First-principles data

crystal & space group & functional & calculated VBM–CBM gap [eV] \\
\hline
Cs2NaLi2Br5 & P1 & HSE06 hybrid DFT & 5.4 \\